Computed values

Formula; Case; Method; Remark; Bond length d(N-N) [Å]; Largest harmonic vibrational wavenumber with only the defect atoms free to move [cm^-1]; Mean atoms-in-molecules (AIM) charge of that nitrogen [e]
molecular N2 interstitial defect in amorphous InZnO (In/Zn = 1/3); 0 charge state, N2 molecule, neither N coordinated to a metal cation; r²SCAN; a learned potential made the glass; 1.099; 2331; -0.06
N2_i molecule in a-In-Ga-Zn-O at an In:Ga:Zn atomic ratio of 3:1:1; 0 charge state, N2 molecule, neither N coordinated to a metal cation; r²SCAN; a learned potential made the glass; 1.093; 2406; -0.03
molecular N2 interstitial defect in amorphous GaZnO (Ga/Zn = 1/2); 0 charge state, N2 molecule, neither N coordinated to a metal cation; r²SCAN; a learned potential made the glass; 1.095; 2391; -0.04
N2_i molecule in a-In-Ga-Zn-O at an In:Ga:Zn atomic ratio of 2:2:1; 0 charge state, N2 molecule, neither N coordinated to a metal cation; r²SCAN; a learned potential made the glass; 1.095; 2390; -0.03